We ran HSE06 on r²SCAN geometries on a Zn atom (bonded to 4 O; 3.01 Å from the defect) at interstitial H (charge +1; as a hydroxyl; nearest metals Zn at 2.4 Å, Ga at 2.5 Å, Zn at 2.6 Å, Zn at 2.8 Å and Zn at 2.9 Å) in amorphous In-Ga-Zn-O (In:Ga:Zn = 1:3:6) (remark: such values missed their lab check; a learned potential made the glass) and found that its ⁶⁷Zn quadrupole coupling constant (C_Q) is 13.8 MHz.